At the HSE06@PBE level, LiBiBr₄ (space group #12) shows a computed smallest direct gap of 3.479 eV.
At the PBE+D3(BJ) level, a neutral vacant Mo site in TiMoS₄ (space group #187) (vs. pure elements, 24 atoms/cell) shows a formation energy of 6.90 eV.
At the DFT-PBEsol level, ThSc (space group #123) (remark: doubtful: the cell and its end members may not have kept one structure) shows an energy of mixing from Th and Sc in the Fm-3m structure of 8.685 meV/atom.
At the HSE06@PBE level, a free-standing 2D crystal of BN (space group #42) (3-layer) shows an ionization energy of 6.51 eV.
According to DFT (LDA), a free-standing 2D crystal of CuSe (space group #59) (layer count 1) has a density of states within about 0.2 eV of the Fermi level of 0.393 states/eV per atom.
According to SevenNet-0 (machine-learned potential), the (010) surface of PtNiGe2 (space group P21/m) (3.6 Å film) has a surface energy of 0.87 J/m².
According to optB86b-vdW, a (110)-oriented WGeSi surface (space group #107) (film thickness 9.3 Å) has a density of states within about 0.2 eV of the Fermi level of 0.631 states/eV per atom.
According to DFT-PBEsol, substitutional Se on the I site in ordered Cs₀.₇₅Rb₀.₂₅Br₀.₅I₀.₅ (space group #166) (on 1 of 8 sublattice sites) has a substitution energy of 2.73 eV.